Calculations on amorphous Al33Si24Zr22B21 oxynitride with 45% N with r2SCAN (remark: a learned potential made the glass) yield a low-frequency dielectric constant of 11.6.
Calculations on amorphous Hf48Ta27Al25 oxide with r2SCAN (remark: a learned potential made the glass) yield a low-frequency dielectric constant of 17.8.
Calculations on amorphous Si oxynitride with 27% N with r2SCAN (remark: a learned potential made the glass) yield a low-frequency dielectric constant of 4.94.
With r2SCAN, we obtain for melt-quenched amorphous Zn₀.₇₅Si₀.₁₇Sn₀.₀₈O₁.₂₅ (remark: a learned potential made the glass) a low-frequency dielectric constant of 11.0.
With r2SCAN, we obtain for amorphous Al61Nb39 oxide (remark: a learned potential made the glass) a low-frequency dielectric constant of 13.4.
With r2SCAN, we obtain for melt-quenched amorphous Hf₀.₅₉Ti₀.₂Zr₀.₁₁Al₀.₁O₁.₉₅ (remark: a learned potential made the glass) a low-frequency dielectric constant of 22.2.
Calculations on melt-quenched amorphous In₀.₈₃Si₀.₁W₀.₀₇O₁.₆₅₅ with r2SCAN (remark: a learned potential made the glass) yield a low-frequency dielectric constant of 16.4.
With r2SCAN, we obtain for melt-quenched amorphous Ta₀.₉₅Y₀.₀₅O₂.₄₅ (remark: a learned potential made the glass) a low-frequency dielectric constant of 20.0.
With r2SCAN, we obtain for melt-quenched amorphous Sn₀.₇₆In₀.₁₁Ga₀.₀₈Zn₀.₀₅O₁.₈₅₅ (remark: a learned potential made the glass) a low-frequency dielectric constant of 14.6.
Calculations on melt-quenched amorphous As₄₀Se₂₆Te₃₄ with r2SCAN (remark: a learned potential made the glass) yield a low-frequency dielectric constant of 16.5.
Calculations on melt-quenched amorphous La₀.₃₅Zr₀.₃Si₀.₂Hf₀.₁₅O₁.₈₂₅ with r2SCAN (remark: a learned potential made the glass) yield a low-frequency dielectric constant of 19.7.
With r2SCAN, we obtain for amorphous Hf54Sc25La21 oxide (remark: a learned potential made the glass) a low-frequency dielectric constant of 21.3.
Calculations on melt-quenched amorphous Zr₀.₅₃Al₀.₄₇O₁.₇₆₅ with r2SCAN (remark: a learned potential made the glass) yield a low-frequency dielectric constant of 16.9.
With r2SCAN, we obtain for melt-quenched amorphous Al₀.₅₂Hf₀.₄₈O₁.₇₄ (remark: a learned potential made the glass) a low-frequency dielectric constant of 13.0.
With r2SCAN, we obtain for melt-quenched amorphous Ta₀.₁Te₀.₉O₂.₀₅ (remark: a learned potential made the glass) a low-frequency dielectric constant of 26.0.
With r2SCAN, we obtain for melt-quenched amorphous Si₀.₂₇Te₀.₇₃O₂ (remark: a learned potential made the glass) a low-frequency dielectric constant of 15.0.
Calculations on melt-quenched amorphous Hf₀.₄₅Y₀.₃₁Ta₀.₂₄O₁.₉₆₅ with r2SCAN (remark: a learned potential made the glass) yield a low-frequency dielectric constant of 20.6.
Calculations on melt-quenched amorphous Si₀.₇₅Ge₀.₂La₀.₀₅O₁.₉₇₅ with r2SCAN (remark: a learned potential made the glass) yield a low-frequency dielectric constant of 4.82.
Calculations on melt-quenched amorphous In₀.₆₁Zn₀.₃₉O₁.₃₀₅ with r2SCAN (remark: a learned potential made the glass) yield a low-frequency dielectric constant of 14.2.
Calculations on melt-quenched amorphous Zn₀.₆₁Ga₀.₃₂Ge₀.₀₇O₁.₂₃ with r2SCAN (remark: a learned potential made the glass) yield a low-frequency dielectric constant of 11.1.
Calculations on amorphous Ge49Sb6Se27Te18 with r2SCAN (remark: a learned potential made the glass) yield a low-frequency dielectric constant of 27.1.
Calculations on melt-quenched amorphous Al₀.₈₆Y₀.₁₄O₁.₅ with r2SCAN (remark: a learned potential made the glass) yield a low-frequency dielectric constant of 9.13.
With r2SCAN, we obtain for amorphous Ge38Ga26As5Se31 (remark: a learned potential made the glass) a low-frequency dielectric constant of 19.1.
With r2SCAN, we obtain for melt-quenched amorphous Ge₄₆Se₅₄ (remark: a learned potential made the glass) a low-frequency dielectric constant of 17.8.
Calculations on melt-quenched amorphous Zn₀.₅₇Sn₀.₄₃O₁.₄₃ with r2SCAN (remark: a learned potential made the glass) yield a low-frequency dielectric constant of 14.9.
With r2SCAN, we obtain for melt-quenched amorphous Al₀.₃₄Hf₀.₂₆Ti₀.₂₆Sc₀.₁₄O₁.₇₆ (remark: a learned potential made the glass) a low-frequency dielectric constant of 17.5.
Calculations on melt-quenched amorphous Hf₀.₃Si₀.₃Ta₀.₂₄Al₀.₁₆O₂.₀₄ with r2SCAN (remark: a learned potential made the glass) yield a low-frequency dielectric constant of 11.1.
With r2SCAN, we obtain for melt-quenched amorphous Si₀.₆₄Al₀.₂₂B₀.₁₄OxNy (N/(N+O) = 0.05) (remark: a learned potential made the glass) a low-frequency dielectric constant of 4.33.
With r2SCAN, we obtain for melt-quenched amorphous Sn₀.₄₈Ga₀.₃₅In₀.₁₇O₁.₇₄ (remark: a learned potential made the glass) a low-frequency dielectric constant of 14.0.
Calculations on melt-quenched amorphous Hf₀.₆Al₀.₁₆Zr₀.₁₆Si₀.₀₈O₁.₉₂ with r2SCAN (remark: a learned potential made the glass) yield a low-frequency dielectric constant of 17.0.
With r2SCAN, we obtain for melt-quenched amorphous La₀.₆₈Al₀.₁₃Si₀.₁₃Ti₀.₀₆O₁.₅₉₅ (remark: a learned potential made the glass) a low-frequency dielectric constant of 21.0.
Calculations on amorphous Hf74Al26 oxide with r2SCAN (remark: a learned potential made the glass) yield a low-frequency dielectric constant of 16.3.